reaction Al(CH3CH(CH2)CH3)2(dmap)* → Al(CH3CH(CH2)CH3)(dmap)* + CH3CH(CH2)CH3* on Al-terminated θ-CuAl2(001), dmap: 1-dimethylamino-2-propoxide / harmonic transition-state theory on optB88-vdW//rev-vdW-DF2 (remark: the same calculation in rev-vdW-DF2 missed its lab check on barriers) / log10 of the forward rate constant in s⁻¹ (200 °C): 2.6 / log10 of the forward rate constant in s⁻¹ (300 °C): 4.4 / log10 of the forward rate constant in s⁻¹ (400 °C): 5.6 / log10 of the backward rate constant in s⁻¹ (300 °C, per site at unit coverages): 1.3 / log10 of the reaction probability per collision from the gas (300 °C): 0.0
Si0.5Ge0.5(100)-(2×1), with one H on each dimer atom, surface Ge atom (bonded to H and 2 Ge, and to Cl of the adsorbate; level with the adsorbate-free surface's top heavy atom) beside reacted SOCl2 (split into ClOS (on Si) and Cl (on Ge)), coverage 0.82 per nm² / r2SCAN+rVV10 (remark: one random arrangement of the alloy; other products may be lower) / bond length Ge-H: 1.54 Å / shortest bond length Ge-Ge: 2.43 Å / longest bond length Ge-Ge: 2.44 Å / bond length Ge-Cl (to the adsorbate): 2.19 Å
bare (-111) surface of monoclinic ZrO2, O atom (in HO2; bonded to O, and to 2 Zr of the surface) of reacted H2O2 (split into HO2 (on Zr) and H (on O)), adsorbate coverage of 0.75 per nm² / r2SCAN ΔSCF on r2SCAN+rVV10 geometries (remark: its lab check passed, but had no case like this; other products may be lower; less sure, as electrons probably drifted into a level that the hole pulls down) / core-level O 1s binding energy (from the vacuum level of the adsorbate-free surface, calibrated to one measured line): 537.18 eV / core-level O 1s binding-energy shift (relative to the substrate's own line): 2.03 eV / final-state (screening) part of the O 1s shift (relative to the substrate's own line): 0.63 eV
SiHCl2(ads) on NbSi2(10-12) with Si termination / r2SCAN+rVV10//rev-vdW-DF2 (remark: the same calculation in rev-vdW-DF2 missed its lab check) / formation energy (against HCl(g), SiH4(g) and H2(g)): -2.58 eV
elementary step cyclo[C(CH2CH3)CH2CH2CH2CH2CH]* → cyclo[C(CH2CH3)CH2CH2CH2CHCH]* + H* on the Mo(111) surface / r2SCAN+rVV10//rev-vdW-DF2 (remark: not checked against measurements) / reaction energy (each species adsorbed separately): -0.50 eV
C (space group Fd-3m), Cr on C's site, neutral, 2 unpaired electrons, 1e20 defects/cm³ / r2SCAN + T-matrix and Boltzmann transport (remark: this method missed its lab check; leaves out scattering by the defect's spin or reorientation) / reduction of the lattice thermal conductivity at 300 K: 76 % / added thermal resistivity at 300 K: 1.3 m K/kW
PtCl2(CO)* → PtCl2* + CO* over the Si-terminated (011) facet of PtSi (b < a < c) / RPBE//rev-vdW-DF2 (remark: this method puts whole depositions too far uphill) / reaction energy (each species adsorbed separately): 0.45 eV
aluminium nitride, interstitial Al, charge +1, Cs symmetry, atom: the defect's Al, with 3 N and 6 Al as neighbours / r2SCAN meta-GGA / single-atom (Einstein) wavenumber (stiffest axis, with all other atoms held): 562 cm-1 / single-atom (Einstein) wavenumber (middle axis, with all other atoms held): 510 cm-1 / single-atom (Einstein) wavenumber (softest axis, with all other atoms held): 483 cm-1